Calculated properties

Q: What does vdW-DF-cx give for Sr3In11 (No. 12)?
A: The average DOS within approximately ±0.4 eV of the Fermi level is 0.380 states/eV per atom.

Q: What does DFT-PBEsol give for an aluminum dopant on a nickel site (next to 1 Mn and 7 Zn) in MnNi3Zn2 (No. 164) (on 1 of 18 sublattice sites)?
A: The average DOS within approximately ±0.4 eV of the Fermi level is 0.566 states/eV per atom, the spin polarization ratio near the Fermi energy is -14.94 % and the highest spin magnetic moment among all atomic sites is 3.278 μB.

Q: What does DFT (r2SCAN) give for an antimony dopant on a cobalt site in Co3Si (No. 194) (on 1 of 18 sublattice sites)?
A: The average DOS within approximately ±0.4 eV of the Fermi level is 1.028 states/eV per atom.

Task: estimate the HISS result for Sn2Ge3 (C2/m).
Answer: average DOS within approximately ±0.4 eV of the Fermi level 0.035 states/eV per atom

Task: estimate the optB88-vdW result for TiPt2Al (No. 123) (biaxially strained by -1% in the (001) plane).
Answer: average DOS within approximately ±0.4 eV of the Fermi level 0.655 states/eV per atom

Q: What does DFT (LDA) give for Nb9Bi2S16 (No. 12) (two solute atoms far from each other)?
A: The average DOS within approximately ±0.4 eV of the Fermi level is 0.515 states/eV per atom.

Q: What does hybrid DFT (HSE06) give for a neutral Rh vacancy (11-fold site) in Rh3Al4 (R-3m) (28-atom cell)?
A: The average DOS within approximately ±0.4 eV of the Fermi level is 0.291 states/eV per atom.

Task: estimate the DFT (LDA) result for neutral antimony on the copper site in YCu2Sb2S2O4 (No. 139) (periodic cell with 44 atoms).
Answer: average DOS within approximately ±0.4 eV of the Fermi level 0.214 states/eV per atom

Q: What does optB88-vdW give for Ba3Pt4Sn4 (No. 217)?
A: The average DOS within approximately ±0.4 eV of the Fermi level is 0.622 states/eV per atom.

Task: estimate the DFT (r2SCAN) result for a gold dopant on a palladium site (site 1 of 4) in LaHf2Pd9 (No. 123) (on 1 of 18 sublattice sites).
Answer: average DOS within approximately ±0.4 eV of the Fermi level 0.113 states/eV per atom

Q: What does MGGAC give for neutral aluminum on the ruthenium site (14-fold site) in Ru3PtAl4 (No. 166) (periodic cell with 32 atoms)?
A: The average DOS within approximately ±0.4 eV of the Fermi level is 0.208 states/eV per atom.

Task: estimate the DFT-PBEsol result for Co5Ni7B4 (No. 1).
Answer: average DOS within approximately ±0.4 eV of the Fermi level 1.038 states/eV per atom, spin polarization ratio near the Fermi energy -39.26 % and highest spin magnetic moment among all atomic sites 1.199 μB

Task: estimate the DFT-PBEsol result for Fe6GaSi (No. 123).
Answer: average DOS within approximately ±0.4 eV of the Fermi level 0.957 states/eV per atom, spin polarization ratio near the Fermi energy -3.03 %, Voigt–Reuss–Hill shear modulus 93.11 GPa, Young's modulus (Voigt–Reuss–Hill average) 244.0 GPa, elastic constant C11 387.7 GPa and elastic constant C12 68.49 GPa

Q: What does hybrid DFT (HSE06) give for IrCuIn4 (No. 69)?
A: The average DOS within approximately ±0.4 eV of the Fermi level is 0.421 states/eV per atom.

Task: estimate the hybrid DFT (HSE06) result for a neutral Fe-on-Zr antisite in ZrFe4P2 (P42/mnm) (28-atom cell).
Answer: average DOS within approximately ±0.4 eV of the Fermi level 0.319 states/eV per atom, spin polarization ratio near the Fermi energy -45.26 %, total spin magnetic moment of the cell 46.24 μB and highest spin magnetic moment among all atomic sites 3.343 μB

Task: estimate the DFT (LDA) result for the neutral tellurium vacancy (next to 3 Ni and 1 Ti) in TiNi2Te3 (No. 11) (periodic cell with 24 atoms).
Answer: average DOS within approximately ±0.4 eV of the Fermi level 0.799 states/eV per atom